First-principles data

Crystal & Symmetry & Case & Functional & Remark & Result \\
\hline
N2 O1 Si2 & - & recoil event initiated on the nitrogen sublattice, sinoite structure, axes c < b < a, bonded to 3 Si, 200-atom cell at 0 K, kicked along [0.71 -0.33 1], 32° from pointing at a bonded neighbour, on a line that passes 0.9 Å from the Si atom 1.4 Å ahead, one trajectory after a recoil of 29.7 eV & PBEsol on r²SCAN geometries & not checked against measurements & stored defect energy after relaxation 9.13 eV \\
GaP & F-43m & recoiling Ga atom, bonded to 4 P, 144-atom cell at 0 K, kicked about 3° off [100], 53° from pointing at a bonded neighbour, on a line that passes 1.8 Å from the P atom 4.2 Å ahead, one trajectory after a recoil of 18.8 eV & RPBE on r²SCAN geometries & not checked against measurements & stored defect energy after relaxation 6.16 eV \\
BN & - & recoiling B atom, hexagonal BN structure, bonded to 3 N, 192-atom cell at 0 K, at r2SCAN+rVV10's lattice, kicked about 3° off [10-10], 59° from pointing at a bonded neighbour, on a line that passes 0.1 Å from the N atom 2.9 Å ahead, one trajectory after a recoil of 67.5 eV & PBEsol on r²SCAN geometries & not checked against measurements & stored defect energy after relaxation 8.78 eV \\
Sb2 Te3 & - & recoil event initiated on the tellurium sublattice, tetradymite structure, bonded to 3 Sb, 140-atom cell at 0 K, at r2SCAN+rVV10's lattice, kicked along [-1 0.34 0.66 -0.45], 100° from pointing at a bonded neighbour, on a line that passes 1.7 Å from the Te atom 3.5 Å ahead & r²SCAN molecular dynamics & not checked against measurements & stored energy E$_{stored}$ of the relaxed displacement damage from a primary knock-on atom of 17.2 eV 2.71 eV; stored energy E$_{stored}$ of the relaxed displacement damage from a primary knock-on atom of 22.6 eV 2.28 eV; stored energy E$_{stored}$ of the relaxed displacement damage from a primary knock-on atom of 24.8 eV 4.33 eV \\
Al1 F3 & - & recoil event initiated on the fluorine sublattice, α-AlF3 structure, bonded to 2 Al, 176-atom cell at 0 K, kicked along [0.76 0.24 -1 0.91], 28° from pointing at a bonded neighbour, on a line that passes 0.7 Å from the F atom 5.0 Å ahead, one trajectory after a recoil of 46.9 eV & PBEsol on r²SCAN geometries & not checked against measurements & stored defect energy after relaxation 5.35 eV \\
Al1 As1 & F$\bar{4}$3m, cubic & recoil event initiated on the arsenic sublattice, bonded to 4 Al, 144-atom cell at 0 K, kicked about 3° off [-1-1-1], 3° from pointing at a bonded neighbour, on a line that passes 0.1 Å from the Al atom 2.5 Å ahead, one trajectory after a recoil of 11.9 eV & HSE06 on r²SCAN geometries & not checked against measurements & stored defect energy after relaxation 5.48 eV \\